Calculated properties

MgTa2N4 (No. 63) was studied in r2SCAN meta-GGA, where its minimum site-exchange energy of two unlike atoms equals 0.84 eV.